DFT results

1. Ag1 Al2 Y4 Zn1 (#166): r2SCAN imaginary dielectric function ε_2 (interband only) at 0.5 eV 33, imaginary dielectric function ε_2 (interband only) at 0.75 eV 22, imaginary dielectric function ε_2 (interband only) at 1 eV 12, imaginary dielectric function ε_2 (interband only) at 1.25 eV 24, imaginary dielectric function ε_2 (interband only) at 1.5 eV 28, imaginary dielectric function ε_2 (interband only) at 2 eV 21
2. F1 In1 Nb4 O5 (#123): r2SCAN modulus of rigidity 86.1 GPa, Young's modulus (Y) 219 GPa, Poisson's ratio 0.27, calculated density 6.59 g/cm^3, K 149 GPa, Ranganathan–Ostoja-Starzewski anisotropy index 1.7
3. Cr1 Zn5 (#189): r2SCAN magnetic moment 0.70 Bohr magnetons per atom
4. Au3 La2 Rh2 (#12): r2SCAN bulk resistivity times mean free path along the axis where the product is largest 29.9 ×10⁻¹⁶ Ω m²